Simulation summary

Sc23SnSe24S24 [#2]
functional: DFT (r2SCAN)
density: 4.07 g/cm³
energy above competing phases: 81 meV/atom
cohesive energy: 4.80 eV/atom

Fe2Co3NiAl2 intermetallic [#224]
functional: DFT (r2SCAN)
density: 7.20 g/cm³
cohesive energy: 4.82 eV/atom
states at Fermi level: 0.259 per eV per atom

Er2NiRhSb2 [P-4m2]
functional: r2SCAN+rVV10
density: 9.55 g/cm³
energy above competing phases: 29 meV/atom
states at Fermi level: 0.69 per eV per atom

zirconium titanium oxide ZrTi3O8 [#15]
functional: DFT (r2SCAN)
density: 4.14 g/cm³
energy above competing phases: 27 meV/atom
cohesive energy: 6.94 eV/atom

BaScGe [P4/nmm]
functional: DFT (r2SCAN)
density: 4.75 g/cm³
energy above competing phases: 40 meV/atom
cohesive energy: 4.02 eV/atom
states at Fermi level: 0.40 per eV per atom

scandium titanium tantalum carbide Sc17Ti4Ta4C21 [#2]
functional: DFT (r2SCAN)
density: 5.25 g/cm³
energy above competing phases: 41 meV/atom
cohesive energy: 6.78 eV/atom
states at Fermi level: 0.20 per eV per atom

Ca18Mg5PtO24 [P1]
functional: PBE0
density: 3.84 g/cm³

lanthanum gallium silicide LaGaSi [#109]
functional: r2SCAN+rVV10
density: 5.90 g/cm³
energy above competing phases: -16 meV/atom
cohesive energy: 4.85 eV/atom
states at Fermi level: 0.25 per eV per atom

Zr3Co4Si4 [Immm]
functional: DFT (r2SCAN)
density: 6.64 g/cm³
energy above competing phases: 11 meV/atom
cohesive energy: 5.74 eV/atom
states at Fermi level: 0.43 per eV per atom

Li16Zn8Al16Se37S2 [#1]
functional: r2SCAN+rVV10
density: 3.78 g/cm³
energy above competing phases: 36 meV/atom

YFeWO6 [Pna21]
functional: r2SCAN+U
density: 6.75 g/cm³
energy above competing phases: -20 meV/atom

barium boride Ba5B18 [#123]
functional: r2SCAN+rVV10
density: 4.34 g/cm³
energy above competing phases: 53 meV/atom
cohesive energy: 5.83 eV/atom
states at Fermi level: 0.09 per eV per atom

silver copper tantalum telluride AgCu2TaTe4 [#111]
functional: DFT (r2SCAN)
density: 6.72 g/cm³
energy above competing phases: -5 meV/atom
cohesive energy: 3.77 eV/atom

palladium sulfide Pd5S2 [#15]
functional: DFT (r2SCAN)
density: 9.28 g/cm³
energy above competing phases: 59 meV/atom
cohesive energy: 4.01 eV/atom
states at Fermi level: 0.54 per eV per atom

RbSc22C17 [P-1]
functional: DFT (r2SCAN)
density: 3.40 g/cm³
energy above competing phases: 94 meV/atom
cohesive energy: 6.00 eV/atom
states at Fermi level: 0.31 per eV per atom

BaTa10W12As4 [P4/mmm]
functional: r2SCAN+rVV10
density: 15.07 g/cm³
energy above competing phases: 49 meV/atom
cohesive energy: 7.64 eV/atom
states at Fermi level: 0.40 per eV per atom